Calculated properties

At the level of a mean-field microkinetic model on RPBE//rev-vdW-DF2 (worse than guessing on published processes), thermal ALD of Ni on Ni(111) from Ni(acac)2, then O3, then H2 (doses: 10 Pa for 2 s then 100 Pa for 10 s then 100 Pa for 10 s, with 5 s purges, acac: acetylacetonate) (remark: this model missed its lab check; the model has no sink for the precursor's carbon, so any that stays limits growth; no growth of Ni; that may be false, as this functional puts deposition too far uphill) shows a net growth per cycle of nickel at a deposition temperature of 100 °C of 0.00 atoms/nm², a net growth per cycle of nickel at a deposition temperature of 200 °C of 0.00 atoms/nm², a net growth per cycle of nickel at a deposition temperature of 300 °C of 0.00 atoms/nm² and a net growth per cycle of nickel at a deposition temperature of 400 °C of 0.00 atoms/nm².
According to RPBE on rescaled rev-vdW-DF2 geometries, a single H_Si defect 5.6 Å beneath the Si-terminated ZrSi₂(021) surface (axes c < a < b, H sits at the side of the vacancy, whose formation is included) (remark: the same calculation in rev-vdW-DF2 missed its lab check on pure metals) has an E_sub(H_Si), references ½ H₂ gas and solid Si of 1.60 eV.
According to ωB97X-D3(BJ), WH₂(O)Cl₂ + SiH₄ → WH₃(O)Cl + SiH₃Cl (gas-phase ligand exchange) has a r(W–Cl) of the reacting bond in the first reactant of 2.27 Å, a Mayer bond order (MBO) of the reactive W–Cl bond in the first reactant of 1.09, a Hirshfeld stockholder charge of the first reactant's tungsten atom of 0.60 e, a Si–H bond length (reacting bond, second reactant) of 1.48 Å, a Mayer's bond order for the reacting silicon-hydrogen bond in the second-listed reactant of 0.96 and a Hirshfeld atomic charge q(Si) in the second reactant of 0.29 e.
At the optB88-vdW on rev-vdW-DF2 geometries level, an ordered monolayer of the carboxylic acid C13H23F3O2 (R-COOH → RCOO* + ½ H2, R = 12,12,12-trifluorododecyl) on bare NiAl(110) (2.89 molecules per nm², 1 per cell) (remark: not checked against measurements) shows a reaction energy per molecule relative to the uncoated surface and gas-phase molecules (negative = favorable) of -3.01 eV.
At the HSE06 level, a substitutional Mn impurity at the Ti site (Mn_Ti) in rutile (TiO₂) (charge 0, spin 3/2, about D2h symmetry, nucleus: Mn with 6 O at 1.90 to 1.93 Å, part of the defect and with the most spin) (remark: transition-metal guests' couplings missed their lab check; the orbital term is left out, and may be large) shows a ⁵⁵Mn Fermi contact parameter of -128 MHz and a ⁵⁵Mn dipolar HFC constant (A∥ − A_iso)/2 of 3.05 MHz.
According to rev-vdW-DF2, a bilayer of H-WSeTe (Se-W-Te from the bottom) on H-WSeTe (Te-W-Se from the bottom) in AbA CbC stacking (sites lettered from the bottom, anions in capitals) (remark: not checked against measurements) has a wavenumber of the rigid-layer shear mode of 12.3 cm⁻¹ and an ω_LBM (rigid layers) of 22.6 cm⁻¹.
At the HSE06 on r2SCAN geometries level, an In atom (neighbours O at 2.11, 2.12, 2.16 and 2.21 Å; H at 1.92 Å; nearest metal Zn at 2.99 Å; 1.92 Å from the defect) at an O vacancy holding one H (charge 0; as H on metal; the missing O was bonded to 1 In, 1 Ga and 1 Zn; nearest metals In at 2.0 Å, Zn at 2.2 Å, Ga at 2.4 Å, Zn at 3.1 Å and Zn at 3.2 Å) in amorphous In-Ga-Zn oxide (In:Ga:Zn = 1:1:2) (remark: not checked against measurements; a learned potential made the glass; it may ionize in a larger cell; this method's Ga and In couplings were 30 to 70% too small in two measured radicals; the isotropic part lacks core polarization; this form is never the stable one in HSE06) shows an isotropic hyperfine parameter a for In-115 of 1742 MHz, an A_min(¹¹⁵In) (hyperfine principal value of smallest magnitude) of 1707 MHz, an intermediate-magnitude principal value of the ¹¹⁵In hyperfine tensor of 1708 MHz and a principal ¹¹⁵In hyperfine coupling constant of greatest magnitude of 1811 MHz.
According to harmonic transition-state theory on RPBE//rev-vdW-DF2, the elementary step PH₂* + * → PH* + H* on Cu(111) has a 200 °C forward rate constant, log10(k/s⁻¹) of 7.0, a 300 °C forward rate constant, log10(k/s⁻¹) of 8.0, a 400 °C forward rate constant, log10(k/s⁻¹) of 8.7 and a log10 k_b (s⁻¹ per site, unit coverages) at 300 °C of 8.2.